DFT-HSE06 run on zinc(II) oxide, point defect As_Zn, charge +2, spin 1/2, about C3v symmetry, nucleus: Zn with 4 O at 1.96 to 2.03 Å, 5.13 Å from the atom with the most spin (remark: this charge is never the stable one; the isotropic part lacks core polarization) finished: isotropic hyperfine coupling constant of ⁶⁷Zn = 3.08 MHz, Zn-67 anisotropic HFCC A_dip (A∥ = A_iso + 2A_dip) = 0.22 MHz
PBEsol ΔSCF on r2SCAN+rVV10 geometries run on clean (111) surface of copper, surface Cu atom (bonded to 9 Cu, and to N of the adsorbate; 0.1 Å above the adsorbate-free surface's top heavy atom; one of 2 alike) beside intact adsorbed Me2NNH2, surface concentration Γ = 1.14 nm⁻² (remark: its lab check passed, but had no case like this) finished: Cu 2p3/2 BE (vs. E_F, one-point calibration to experiment) = 932.50 eV, Cu 2p3/2 BE shift from the substrate signal = -0.31 eV
r2SCAN+rVV10 run on unsupported 5-cation-layer (111) slab cleaved from ferroelectric o-HfO2 (Pca21), polar axis: c, surface substitution: O by NH, 4 per face, cell area: 45 Å² (remark: not checked against measurements) finished: cation-plane spacing d(1–2), numbered inwards from the face at the positive end of the polarisation = 2.930 Å, cation-plane spacing d(2–3), numbered inwards from the face at the positive end of the polarisation = 2.965 Å, cation-plane spacing d(3–4), numbered inwards from the face at the positive end of the polarisation = 2.959 Å, cation-plane spacing d(4–5), numbered inwards from the face at the positive end of the polarisation = 2.895 Å
RPBE on r2SCAN geometries run on TiN (Fm-3m), interstitial Li (remark: not checked against measurements) finished: impurity formation energy of Li with μ_Li = E_bulk(Li) = 4.02 eV
PBEsol on r2SCAN geometries run on TiC (Fm-3m), dissolved Si, rich limits set by the pure elements or spontaneous vacancies, ignoring other compounds (remark: not checked against measurements) finished: equilibrium activation energy for diffusion by the interstitial mechanism, relative to its most stable site (Ti-rich limit) = 5.41 eV, equilibrium activation energy for diffusion by the interstitial mechanism, relative to its most stable site (C-rich limit) = 5.59 eV
ωB97M-V//ωB97X-D3(BJ) run on gaseous ZnH(NH2), name: amidohydridozinc (remark: more diffuse functions might bind the anion more; the ion is at best metastable) finished: Zn 4s character of the excess-electron orbital in the relaxed anion = 30 %, H 1s character of the excess-electron orbital in the relaxed anion = 14 %, contribution from outside the free atoms' occupied shells to the extra electron's orbital in the optimised anion = 49 %, rms radius of the added electron's orbital at the anion equilibrium geometry = 2.7 Å
HSE06 on r2SCAN geometries run on amorphous In-Zn oxide (In:Zn = 1:1), H atom (of a hydroxyl; nearest O at 1.031 and 1.49 Å; its O has Zn at 1.96 Å (which has 4 O), Zn at 2.03 Å (5 O), Zn at 2.04 Å (4 O)) at interstitial H (charge -1; as a hydroxyl; nearest metals Zn at 2.5 Å, Zn at 2.6 Å, Zn at 2.7 Å, In at 2.8 Å and Zn at 3.0 Å) (remark: such values missed their lab check, which had only other elements; a learned potential made the glass; it may ionize in a larger cell; metals trap two of the electrons, and in HSE06 such forms are almost never as stable as charge +1; includes a lasting rearrangement of the glass) finished: ²H quadrupole coupling C_Q (eQV_zz/h) = 0.130 MHz, EFG asymmetry parameter η = 0.05
DFT-PBEsol run on polar orthorhombic (Pca21) Hf0.5Zr0.5O2 with Y on 6.25% of the cation sites and compensating vacancies on 1.56% of the O sites, (111) film at 0% biaxial strain, one quasi-random Hf15Zr15Y2O63 cell (remark: not checked against measurements) finished: unit-cell dimension a = 5.247 Å, lattice parameter b = 5.052 Å, lattice parameter c = 5.091 Å
PBE0-D3(BJ)//ωB97X-D3(BJ) run on gaseous Rh(hfac)(C2H4)2, name: bis(ethylene)(hexafluoroacetylacetonato)rhodium (remark: not checked against measurements) finished: ionization energy without geometry relaxation = 8.00 eV, IP_ad = 7.79 eV, E(neutral) − E(anion) with both at the neutral equilibrium geometry = 1.18 eV, adiabatic electron affinity (AEA) = 1.61 eV, vertical electron detachment energy of the anion = 1.96 eV
transition-state theory on r2SCAN+rVV10 run on a-Si3N4 with an areal density of 4.3 per nm² for NH2 and 4.3 per nm² for NH, reaction [C2H2O2]H* + RuO4 → [C2H2O2]ORuO2(OH)* at a full inhibitor layer of acetic acid (bound by AcOH + NH2* → C2H3O2* + NH3; 4.3 per nm²), less one molecule per cell,, 10 Pa gas pressure, 1.16 nm² cell (remark: not checked against measurements; its edge-sharing tetrahedra may be unusually reactive; one patch of a glass that a learned potential made; the slab has a lower form; with estimated vibrations) finished: Arrhenius activation energy referenced to the adsorbed state at 250 °C = 1.25 eV, log10 of the prefactor of the reaction from the adsorbed state in s⁻¹ at 250 °C = 11.8, log10 of the rate constant from the adsorbed state in s⁻¹ at 250 °C = -0.2, log10(k_−1/s⁻¹) for the reverse step at 250 °C = -3.0, log10 of the reaction probability per surface collision at 250 °C = -10.2
LAK on r2SCAN geometries run on amorphous indium gallium zinc oxide with an atomic ratio of In:Ga:Zn = 1:3:6, O atom (bonded to 1 In, 1 Ga and 2 Zn; 3.48 Å from the defect) at an O vacancy holding one H (charge -1; as H on metal; the missing O was bonded to 2 In, 1 Ga and 1 Zn; nearest metals In at 2.0 Å, Zn at 2.0 Å, Ga at 2.5 Å, In at 2.6 Å and Zn at 3.1 Å) (remark: such values missed their lab check; a learned potential made the glass; the structure isn't a minimum in HSE06; metals trap two of the electrons, and in HSE06 such forms are almost never as stable as charge +1; includes a lasting rearrangement of the glass; the sign means little, as η is near 1) finished: electric quadrupole coupling constant C_Q of the O-17 nucleus = 1.22 MHz
LAK on r2SCAN geometries run on amorphous In-Ga-Zn oxide (In:Ga:Zn = 1:1:2), O atom (bonded to 1 Ga and 2 Zn; 3.68 Å from the defect) at an O vacancy (charge +2; the missing O was bonded to 2 In and 1 Ga; nearest metals In at 2.2 Å, Ga at 2.5 Å, In at 2.5 Å, Zn at 3.4 Å and In at 3.9 Å) (remark: such values missed their lab check; a learned potential made the glass; includes a lasting rearrangement of the glass) finished: electric quadrupole coupling constant C_Q of the O-17 nucleus = 4.19 MHz
r2SCAN+rVV10 run on a bilayer of H-MoSTe (Te-Mo-S from the bottom) on MoSe2 in AbA AcA stacking, sites lettered from the bottom, anions in capitals, strained to a common lattice (remark: not checked against measurements) finished: total energy relative to the AbA BaB configuration = 75.71 meV per unit cell, vertical separation between the closest atomic planes of neighboring layers = 4.017 Å, electrostatic potential offset between vacuum plateaus (top minus bottom) = -1443.3 mV
PBE0-D3(BJ)//ωB97X-D3(BJ) run on gas-phase dissociation c-C4H3F5 → C4H3F4 (SMILES F[C]1CC(F)C1(F)F) + F, parent molecule: 1,1,2,2,3-pentafluorocyclobutane (remark: not checked against measurements) finished: ΔE_diss(0 K) = 4.90 eV
RPBE//rev-vdW-DF2 run on *SiH2I2 → *SiH2I + *I on t-WSi2(112) (tetragonal phase, Si-terminated) (remark: not checked against measurements) finished: reaction energy with each species adsorbed separately = -1.44 eV
HSE06 + transition-state theory with a kT/h prefactor run on host-network oxygen near the interface of a-InGa3Zn2O8 covered by a-HfO2, 0.7 Å into the amorphous InGa3Zn2O8 from interface 1, total charge +1, reaction: O-H → H on another O, sought towards the channel's middle (remark: one path at one site in one model; not checked against measurements) finished: common logarithm of the forward rate coefficient in s⁻¹, with zero-point correction, at 125 °C = 5.1, common logarithm of the forward rate coefficient in s⁻¹, with zero-point correction, at 400 °C = 8.5, log10 k_r (s⁻¹, ZPE-corrected, T = 125 °C) = 6.7, log10 k_r (s⁻¹, ZPE-corrected, T = 400 °C) = 9.5